We ran r2SCAN+rVV10 on a substitutional Pd impurity at the Ni site (Pd(Ni)) (site 1 of 5) in tetragonal VNi14Ga intermetallic (P4/mmm) (substituted fraction x = 1/28) (remark: doubtful: it includes the strain energy of another functional's geometry) and found that its substitution energy E_sub is 0.41 eV.

We ran PBEsol on a substitutional Cl impurity at the O site (Cl(O)) (next to 1 Nb) in monoclinic magnesium niobium oxide (Mg3Nb2O8) (C2/m) (substituted fraction x = 1/16) and found that its substitution energy E_sub is 3.15 eV.

When a substitutional Sn impurity at the Mg site (Sn(Mg)) in trigonal MgRhGa intermetallic (P31m) (substituted fraction x = 1/9) is calculated with r2SCAN, the substitution energy E_sub is 0.37 eV.

When a substitutional Nb impurity at the W site (Nb(W)) (site 3 of 3) in monoclinic W3TaS4Se4 (Pm) (substituted fraction x = 1/6) is calculated with rVV10, the substitution energy E_sub is -0.91 eV.

We ran PET-OMat-S (machine-learned potential) on Ni substituting for Cu (site 3 of 3) in Sr2Cu4AlGe3 (C222) (1 in 12) and found that its substitution energy E_sub is -0.38 eV.

When substitutional Li (Li(Mo)) in bcc Mo (substituted fraction x = 1/32) is calculated with HSE06 (remark: doubtful: it includes the strain energy of another functional's geometry), the substitution energy E_sub is 1.44 eV.

When Ag substituting for Au (7-fold site) in Au4Sn2Sb (P21/m) (1 in 16) is calculated with PET-MAD-S 1.6 (machine-learned potential), the substitution energy E_sub is 0.34 eV.

We ran MS1 on a substitutional Sn impurity at the Mg site (Sn(Mg)) (site 3 of 3) in tetragonal Mg3NbIr4 intermetallic (P4/mmm) (substituted fraction x = 1/12) (remark: doubtful: it includes the strain energy of another functional's geometry) and found that its substitution energy E_sub is -0.23 eV.

We ran HSE06 on Sb substituting for Sn (5-fold site) in Ba2Pd4Sn3Bi (C222) (1 in 9) (remark: doubtful: it includes the strain energy of another functional's geometry) and found that its substitution energy E_sub is -0.38 eV.

When a substitutional Ga impurity at the In site (Ga(In)) in hexagonal Ni3InSn2 intermetallic (P6/mmm) (substituted fraction x = 1/6) is calculated with BEEF-vdW, the substitution energy E_sub is -0.10 eV.

When a substitutional Au impurity at the Ge site (Au(Ge)) (6-fold site) in tetragonal Ge3N4 (I4_1/amd) (substituted fraction x = 1/12) is calculated with optPBE-vdW (remark: doubtful: it includes the strain energy of another functional's geometry), the substitution energy E_sub is 4.27 eV.

We ran PBEsol on a substitutional I impurity at the S site (I(S)) (site 2 of 3) in monoclinic Sr2SiS4 (P2_1/m) (substituted fraction x = 1/16) and found that its substitution energy E_sub is 1.53 eV.

When a substitutional Cd impurity at the Mo site (Cd(Mo)) (site 2 of 2) in monoclinic zinc molybdenum oxide (Zn3Mo2O9) (P2_1/m) (substituted fraction x = 1/4) is calculated with r2SCAN+rVV10 (remark: doubtful: it includes the strain energy of another functional's geometry), the substitution energy E_sub is 11.37 eV.

We ran PBEsol on Sr substituting for Ba in BaIn4Ga3 (P4/mmm) (1 in 4) and found that its substitution energy E_sub is 0.48 eV.

When a substitutional Ga impurity at the Hg site (Ga(Hg)) in orthorhombic HgKC2N2I (Cmcm) (substituted fraction x = 1/6) is calculated with MACE-MPA-0 (machine-learned potential) (remark: doubtful: it relaxed to a cell whose proportions differ from the given one's by over 8%), the substitution energy E_sub is -0.63 eV.

When a substitutional Cr impurity at the Ga site (Cr(Ga)) in L12 GaFe3 (Pm-3m) (substituted fraction x = 1/8) is calculated with PET-OMat-S (machine-learned potential), the substitution energy E_sub is 1.00 eV.